DFT results

ordered InSb0.5As0.5 (space group P-4m2, tetragonal); r²SCAN; energy of formation -0.3 eV per atom